Simulation summary

Within HSE06 + SOC, Si0.9375Sn0.0625/Si0.875Ge0.125 on Si(001) is found to have a CBO (second layer relative to the first layer) of 0.0527 eV, a VBO (first layer relative to the second layer) of 0.123 eV, a calculated energy gap of the first layer of 0.846 eV and a calculated energy gap of the second layer of 1.02 eV.
Within r2SCAN+rVV10 with HSE06 band edges, Pm-3m LaMg(100) on top of I4/mmm Sr2TiO4(001) (remark: this method failed a lab check: a barrier's change between two metals on one substrate) is found to have an n-type barrier height of -0.0759 eV and a p-type barrier height of 3.61 eV.
Cmcm Ta3N5(110) grown on I-4 Cu2ZnSnS4(100) was studied in r2SCAN+rVV10, where its minimum distance across the interface d_min equals 1.73 Å.
TiGe2 on Ge(111) was studied in DFT-r2SCAN, where its γ_int equals 1.08 J/m2.
Within r2SCAN+rVV10, I4/mmm Ba2ZrO4(001) grown on I-42d CdSnAs2(110), coincidence cell 2 is found to have a W_sep of 0.625 J/m2, a minimum distance across the interface d_min of 1.98 Å and a dipole potential step across the interface of -2.08 eV.
Ta(110) on LaOCl(001) (matlockite structure) was studied in r2SCAN+rVV10 (remark: this method failed a lab check: a work of adhesion's change between two substrates), where its W_sep equals 0.670 J/m2, its interfacial work of adhesion (bounded above by 2γ of the metal) equals 0.673 J/m2 and its angle of contact equals 140 °.
Within DFT-r2SCAN, Ni alloyed with Ba (T = 600 K) is found to have a GB segregation free energy of -2.86 eV, a strongest segregation energy of -3.23 eV and a volume increase per atom of solute in solid solution of 17.8 Å³.
P-3m1 Ge2Sb2Te5(0001) grown on Pmmm KAuO2(001) was studied in r2SCAN+rVV10, where its W_sep equals 0.273 J/m2, its minimum distance across the interface d_min equals 3.61 Å and its dipole potential step across the interface equals 2.43 eV.
Within a dielectric-dependent hybrid + SOC, the KTaO3–Bi0.5La0.5AlO3 heterointerface on NaTaO3(001) (remark: this method failed a lab check: barrier for electrons) is found to have a CBO (second layer relative to the first layer) of 1.14 eV.
Fm-3m TiN(100) on P63/mmc Na3P(0001) was studied in r2SCAN+rVV10 (remark: this method failed a lab check: work of separation), where its W_sep equals 0.494 J/m2.
Within r2SCAN+rVV10, P6/mmm La10Si8O3(10-10) grown on R32 Ni3Se2(01-12) is found to have a W_sep of 2.10 J/m2, a minimum distance across the interface d_min of 2.23 Å and a contact potential difference Φ(film) − Φ(substrate) of -1.89 eV.
Within r2SCAN+rVV10 with HSE06 band edges, HgI2 on InSe is found to have a CBO (top layer relative to the bottom layer) of 0.193 eV.